Computed values

At the r²SCAN level, orthorhombic Li2PdH5 (Cmcm) shows an abs. cross section per particle volume (small sphere in water, 400–700 nm) of 42 μm²/μm³ and an abs. cross section per particle volume (small sphere in water, 700–1350 nm) of 0.79 μm²/μm³. According to r²SCAN, Ti3Ag (Pm-3n) has an abs. cross section per particle volume (small sphere in water, 400–700 nm) of 19 μm²/μm³ and an abs. cross section per particle volume (small sphere in water, 700–1350 nm) of 3.2 μm²/μm³. At the r²SCAN level, tetragonal SrCuAuSi2 (I-4m2) shows an abs. cross section per particle volume (small sphere in water, 400–700 nm) of 18 μm²/μm³ and an abs. cross section per particle volume (small sphere in water, 700–1350 nm) of 9.9 μm²/μm³. According to r²SCAN, tetragonal Ti2FeRh (P4/mmm) has an abs. cross section per particle volume (small sphere in water, 400–700 nm) of 11 μm²/μm³ and an abs. cross section per particle volume (small sphere in water, 700–1350 nm) of 4.7 μm²/μm³. At the r²SCAN level, rhombohedral Sr3Pd7B2 (R-3m) shows an abs. cross section per particle volume (small sphere in water, 400–700 nm) of 21 μm²/μm³ and an abs. cross section per particle volume (small sphere in water, 700–1350 nm) of 6.3 μm²/μm³. According to r²SCAN, hexagonal ZrCuP (P-6m2) has an abs. cross section per particle volume (small sphere in water, 400–700 nm) of 15 μm²/μm³ and an abs. cross section per particle volume (small sphere in water, 700–1350 nm) of 5.2 μm²/μm³. At the r²SCAN level, rhombohedral Sc4MgPd2Zn (R-3m) shows an abs. cross section per particle volume (small sphere in water, 400–700 nm) of 23 μm²/μm³ and an abs. cross section per particle volume (small sphere in water, 700–1350 nm) of 9.7 μm²/μm³. At the r²SCAN level, hexagonal Sc4C2TeSe (P-6m2) shows an abs. cross section per particle volume (small sphere in water, 400–700 nm) of 13 μm²/μm³ and an abs. cross section per particle volume (small sphere in water, 700–1350 nm) of 6.6 μm²/μm³. At the r²SCAN level, Sc8OsAg2 (C2/m) shows an abs. cross section per particle volume (small sphere in water, 400–700 nm) of 15 μm²/μm³ and an abs. cross section per particle volume (small sphere in water, 700–1350 nm) of 5.8 μm²/μm³. At the r²SCAN level, tetragonal CaFe2Si2B (P4/mmm) shows an abs. cross section per particle volume (small sphere in water, 400–700 nm) of 13 μm²/μm³ and an abs. cross section per particle volume (small sphere in water, 700–1350 nm) of 7.0 μm²/μm³. According to r2SCAN+rVV10, rhombohedral PaHICl (R3m) has an abs. cross section per particle volume (small sphere in water, 400–700 nm) of 3.5 μm²/μm³ and an abs. cross section per particle volume (small sphere in water, 700–1350 nm) of 13 μm²/μm³. According to r²SCAN, orthorhombic FePt2 (Immm) has an abs. cross section per particle volume (small sphere in water, 400–700 nm) of 11 μm²/μm³ and an abs. cross section per particle volume (small sphere in water, 700–1350 nm) of 3.6 μm²/μm³. At the r²SCAN level, tetragonal V5GaB2 (I4/mcm) shows an abs. cross section per particle volume (small sphere in water, 400–700 nm) of 11 μm²/μm³ and an abs. cross section per particle volume (small sphere in water, 700–1350 nm) of 4.3 μm²/μm³. According to r²SCAN, orthorhombic Nb12IrSn3 (Pmmm) has an abs. cross section per particle volume (small sphere in water, 400–700 nm) of 12 μm²/μm³ and an abs. cross section per particle volume (small sphere in water, 700–1350 nm) of 3.4 μm²/μm³. At the r²SCAN level, hexagonal Zr6ZnTe2 (P-62m) shows an abs. cross section per particle volume (small sphere in water, 400–700 nm) of 15 μm²/μm³ and an abs. cross section per particle volume (small sphere in water, 700–1350 nm) of 4.4 μm²/μm³. According to r²SCAN, hexagonal Hf4C2SbTe (P-6m2) has an abs. cross section per particle volume (small sphere in water, 400–700 nm) of 19 μm²/μm³ and an abs. cross section per particle volume (small sphere in water, 700–1350 nm) of 5.5 μm²/μm³. At the r2SCAN+rVV10 level, orthorhombic CoSeI (Pmmn) shows an abs. cross section per particle volume (small sphere in water, 400–700 nm) of 17 μm²/μm³ and an abs. cross section per particle volume (small sphere in water, 700–1350 nm) of 5.2 μm²/μm³. According to r²SCAN, orthorhombic Ca2Rh2ZnAl (Ibam) has an abs. cross section per particle volume (small sphere in water, 400–700 nm) of 23 μm²/μm³ and an abs. cross section per particle volume (small sphere in water, 700–1350 nm) of 4.4 μm²/μm³. According to r²SCAN, orthorhombic PdZn5 (Cmmm) has an abs. cross section per particle volume (small sphere in water, 400–700 nm) of 15 μm²/μm³ and an abs. cross section per particle volume (small sphere in water, 700–1350 nm) of 3.1 μm²/μm³. According to r²SCAN, rhombohedral Sc4MgRh2Zn (R-3m) has an abs. cross section per particle volume (small sphere in water, 400–700 nm) of 17 μm²/μm³ and an abs. cross section per particle volume (small sphere in water, 700–1350 nm) of 9.8 μm²/μm³. At the r²SCAN level, tetragonal HfNbNi2Si4 (P4mm) shows an abs. cross section per particle volume (small sphere in water, 400–700 nm) of 12 μm²/μm³ and an abs. cross section per particle volume (small sphere in water, 700–1350 nm) of 4.9 μm²/μm³. At the r²SCAN level, Th2Zn17 (R-3m) shows an abs. cross section per particle volume (small sphere in water, 400–700 nm) of 10 μm²/μm³ and an abs. cross section per particle volume (small sphere in water, 700–1350 nm) of 3.0 μm²/μm³. At the r²SCAN level, monoclinic Zr3Cu4Al2 (C2/m) shows an abs. cross section per particle volume (small sphere in water, 400–700 nm) of 18 μm²/μm³ and an abs. cross section per particle volume (small sphere in water, 700–1350 nm) of 6.1 μm²/μm³. According to r²SCAN, tetragonal La4GaGe2 (I-42d) has an abs. cross section per particle volume (small sphere in water, 400–700 nm) of 18 μm²/μm³ and an abs. cross section per particle volume (small sphere in water, 700–1350 nm) of 6.2 μm²/μm³. According to r²SCAN, LaYMgAg (F-43m) has an abs. cross section per particle volume (small sphere in water, 400–700 nm) of 23 μm²/μm³ and an abs. cross section per particle volume (small sphere in water, 700–1350 nm) of 7.0 μm²/μm³. At the r²SCAN level, rhombohedral Y5Co2B6 (R-3m) shows an abs. cross section per particle volume (small sphere in water, 400–700 nm) of 10 μm²/μm³ and an abs. cross section per particle volume (small sphere in water, 700–1350 nm) of 3.9 μm²/μm³. According to r²SCAN, rhombohedral Sr2ZnPtO6 (R-3) has an abs. cross section per particle volume (small sphere in water, 400–700 nm) of 8.0 μm²/μm³ and an abs. cross section per particle volume (small sphere in water, 700–1350 nm) of 12 μm²/μm³. According to r²SCAN, Y2Mg3Ga4 (Cmce) has an abs. cross section per particle volume (small sphere in water, 400–700 nm) of 13 μm²/μm³ and an abs. cross section per particle volume (small sphere in water, 700–1350 nm) of 4.0 μm²/μm³. At the r²SCAN level, cubic HfVFe4 (F-43m) shows an abs. cross section per particle volume (small sphere in water, 400–700 nm) of 13 μm²/μm³ and an abs. cross section per particle volume (small sphere in water, 700–1350 nm) of 3.5 μm²/μm³. At the r²SCAN level, hexagonal NiPtZn3Sn2 (P6_3/mmc) shows an abs. cross section per particle volume (small sphere in water, 400–700 nm) of 14 μm²/μm³ and an abs. cross section per particle volume (small sphere in water, 700–1350 nm) of 5.9 μm²/μm³. At the r²SCAN level, hexagonal Sc6Sn2Ge (P-62m) shows an abs. cross section per particle volume (small sphere in water, 400–700 nm) of 16 μm²/μm³ and an abs. cross section per particle volume (small sphere in water, 700–1350 nm) of 4.8 μm²/μm³. At the r²SCAN level, tetragonal BaAg4Al9 (I4/mcm) shows an abs. cross section per particle volume (small sphere in water, 400–700 nm) of 12 μm²/μm³ and an abs. cross section per particle volume (small sphere in water, 700–1350 nm) of 3.0 μm²/μm³.